| crystal | symmetry | case | method | remark | result | measured |
|---|---|---|---|---|---|---|
| W3MoC4 | Cmm2 | - | PBEsol | - | bulk modulus 400 GPa | - |
| Ti₇Ge | Pm-3, cubic | - | BEEF-vdW | - | volume 16.8 Å³ per atom | - |
| ZrV₄W | F-43m, cubic | at 6 GPa | r2SCAN | - | volume 14.7 Å³ per atom | - |
| MgTiAu₄ | Cmmm, orthorhombic | - | rVV10 | - | calculated band gap 0.00 eV | - |
| Co₃PdSi₄ | R3, rhombohedral | - | HSEsol | - | calculated band gap 0.00 eV | - |
| Ti2Rh | I4/mmm | -3% uniaxial strain along [001] | rev-vdW-DF2 | without LO-TO splitting | top optical phonon 347 cm⁻¹ | - |
| SrZrN₂ | R-3m, rhombohedral | +2.4% biaxial strain in the (0001) plane | vdW-DF2 | - | energy relative to the unstrained cell 17.69 meV/atom; mean in-plane stress, positive in tension 7.255 GPa | - |
| ordered Hg₀.₂₅Cd₀.₇₅O | Pmmm, orthorhombic | +3% uniaxial strain along [010] | PET-OMat-S (machine-learned potential) | without LO-TO splitting | top optical phonon 382 cm⁻¹ | - |
| ZnPdAu₆ | I4/mmm, tetragonal | - | PET-MAD-S 1.6 (machine-learned potential) | without LO-TO splitting | top optical phonon 174 cm⁻¹ | - |
| TiPtRhZn | I-4m2 | - | r2SCAN | - | resistivity at 300 K 11.2 μΩ cm | - |
| rock-salt CdSe | - | -2% biaxial strain in the (001) plane | AM05 | - | calculated band gap 0.00 eV | unstrained CdSe (phase not stated): band gap 1.7 eV (bulk macrocrystals) |
| Ag4I3Br | I-42m | - | r2SCAN+D3(BJ) | without LO-TO splitting | top optical phonon 132 cm⁻¹ | - |